DFT results

Within r2SCAN, Y2InSn in #123 is found to have a R(450 nm) of 53 %, a R(550 nm) of 50 %, a R(633 nm) of 51 % and a R(650 nm) of 50 %.
Within r2SCAN, Th2Fe17H3 in R-3m is found to have a Vzz(Th) of 6.84 ×10²¹ V/m², an asymmetry parameter of the electric field gradient at Th of 0.00, a magnitude of e²qQ/h at the Th site of 514 MHz, a frequency of the uppermost Th NQR line of 154 MHz, a Vzz(H) of 0.18 ×10²¹ V/m² and an asymmetry parameter of the electric field gradient at H of 0.78.